Computed values

gallium arsenide, Ga on the As site adjacent to Li in an interstitial position (Ga_As–Li_i), charge -1, atom: As with 4 Ga at 2.45 to 2.54 Å and 1 Li at 2.56 Å, 2.6 Å from the defect; HSE06 ΔSCF on r2SCAN geometries (remark: such values missed their lab check; one k-point can split like atoms by about 0.3 eV); core-level As 3d binding-energy shift (relative to the perfect crystal): -0.24 eV